r2SCAN run on SrRuRhAs2 [I-4m2, No. 119] finished: electron occupation of the 4d subshell per ruthenium atom = 7.4, Ru 4d-band center vs. EF (occupied states) = -2.78 eV, electron occupation of the 4d subshell per rhodium atom = 8.3, Rh 4d-band center vs. EF (occupied states) = -3.27 eV, electron occupation of the 4s subshell per arsenic atom = 1.7, As 4s-band center vs. EF (occupied states) = -12.06 eV